Simulation summary

RbLi2OCl in P4/mmm by HSE06 → formation energy -1.53 eV/atom
SnAl2ZnN4 in #82 by PBEsol → formation energy -0.78 eV/atom
IrCdRbBr6 in #149 by PBEsol → formation energy -0.94 eV/atom
ordered VS0.5SeTe0.5 in #156 by rVV10 → formation energy -0.62 eV/atom